optB88-vdW//rev-vdW-DF2 gives the reaction HCOOH* → COOH* + H* on Ru(10-15) precovered with 8.9 CO per nm² (1.35 nm² cell) (remark: the same calculation in rev-vdW-DF2 missed its lab check on clean surfaces' barriers; the barrier may be too high, as the path starts above the reactants' lowest state; the layer rearranges into a higher form than its reference, and a lower one may exist; the search may have missed a lower arrangement of the layer; any barrier to entering the layer is left out) an energy of the transition state relative to the gas-phase reactant of -0.26 eV.

optB88-vdW//rev-vdW-DF2 predicts that dissociation of adsorbed Mo((CH3)3CN)2(N(CH3)2)2 into Mo((CH3)3CN)(N(CH3)2)2 and (CH3)3CN, both adsorbed, on molybdenum (321) precovered by 16.2 B atoms per square nanometre (simulation cell of 1.67 nm² in the surface plane) (remark: the same calculation in rev-vdW-DF2 missed its lab check on clean surfaces' barriers; the barrier may be far too high, as the path may not begin at the reactant's lowest pose; the surface itself rearranges; only an estimate, as no saddle converged) has an energy of the transition state relative to the gas-phase reactant of -3.57 eV.

RPBE//rev-vdW-DF2 predicts that the reaction Rh(acac)(cod)* → Rh(acac)* + cod* on Rh(111) precovered with 5.7 NH per nm² (1.57 nm² cell, acac: acetylacetonate, cod: 1,5-cyclooctadiene) (remark: any barrier to entering the layer is left out; only an estimate, as no saddle converged) has an energy of the transition state relative to the gas-phase reactant of 2.91 eV.

r²SCAN+rVV10//rev-vdW-DF2 predicts that surface Al(CH3)2Cl splitting into Al(CH3)Cl and CH3, all adsorbed, on Al/Rh-terminated RhAl(110) precovered with 11.9 F per nm² (simulation cell of 1.01 nm² in the surface plane) (remark: the same calculation in rev-vdW-DF2 missed its lab check on clean surfaces' barriers; the layer has a lower arrangement that the search missed; the saddle has no imaginary mode on a rigid slab; the surface itself rearranges; the layer rearranges into a higher form than its reference, and a lower one may exist; may include a further rebuilding of the surface; any barrier to entering the layer is left out) has an energy of the transition state relative to the gas-phase reactant of -2.01 eV.

optB88-vdW//rev-vdW-DF2 gives the reaction Ir(C2H4)2(Cp)* → Ir(C2H4)(Cp)* + C2H4* on Ir(111) precovered with 7.4 O per nm² (1.61 nm² cell) (remark: the same calculation in rev-vdW-DF2 missed its lab check on clean surfaces' barriers; the barrier may be far too high, as the path may not begin at the reactant's lowest pose; any barrier to entering the layer is left out; DFT didn't follow the whole path) an energy of the transition state relative to the gas-phase reactant of -0.40 eV.

optB88-vdW//rev-vdW-DF2 gives the reaction SiCl3I* → SiCl2I* + Cl* on Si/Ti-terminated C54-TiSi2(131) (axes a < b < c) (remark: the same calculation in rev-vdW-DF2 missed its lab check; it probably has a faster way to split; further bonds break past the saddle) an energy of the transition state relative to the gas-phase reactant of -2.21 eV.

RPBE//rev-vdW-DF2 gives the reaction Ni(CH2CHCH2)(Cp)* → Ni(CH2CCH2)(Cp)* + H* on Si-terminated NiSi2(111) precovered with 2.6 N(CH3)2 per nm² (simulation cell of 1.15 nm² in the surface plane) an energy of the transition state relative to the gas-phase reactant of 2.47 eV.